Crystal; Space group; Method; Result
PtVO3; P-1; r²SCAN+U; formation energy -1.54 eV per atom
MgSr2Na4Si2N6; C2/m, No. 12; r2SCAN; magnetic moment 0.00 μB per atom
Mg3NiO4; Pm-3m; r²SCAN+U; "free path beyond which half of the heat is carried at 600 K by the Boltzmann equation in r2SCAN+U 78.0 nm; share of the heat-carrying phonons' scattering that is by four-phonon collisions at 600 K by the Boltzmann equation in r2SCAN+U 12.3 %"
C15 HfFe2; Fd-3m; r2SCAN; "density 11.16 g/cm³; energy above competing phases -111 meV/atom; cohesive energy 5.52 eV/atom; states at Fermi level 0.47 per eV per atom"
orthorhombic ZnGeN2; -; a photodiode's simulation (drift-diffusion, with HSE06's gap and AMSET on r²SCAN's bands); "photodiode bandwidth 20.08 GHz; bandwidth-efficiency product 20.07 GHz; saturation current density 1585.7 A/cm²; quantum efficiency at 355 nm 100 %"
CuCo8Zr3; R3m, No. 160; r2SCAN; "largest atomic moment 1.70 μB; magnetisation 0.70 T; size of the spin polarisation at Fermi level 49 %; lead of parallel spins over the best other order 13 meV per magnetic atom"
Cd5Au3; I4/mcm, No. 140; r2SCAN; bulk modulus 88 GPa
chalcopyrite CuGaSe2; I-42d; r²SCAN+rVV10; magnetic moment 0.00 μB per atom
FePd8; I4/mmm; r²SCAN, for the best-conducting or the mean polarisation; energy of the lowest plasmon for the best-conducting or the mean polarisation 7.78 eV
ZrY3O; P4/mmm, No. 123; r²SCAN+rVV10; "density 5.37 g/cm³; energy above competing phases 117 meV/atom; cohesive energy 5.55 eV/atom; states at Fermi level 0.73 per eV per atom"
Nb19ZrBa8O36; P4/mmm, No. 123; r²SCAN, from the optical spectrum; plasma energy of the free electrons 2.81 eV
TbKSe4; P4/nbm, No. 125; r2SCAN; "density 5.25 g/cm³; energy above competing phases 10 meV/atom"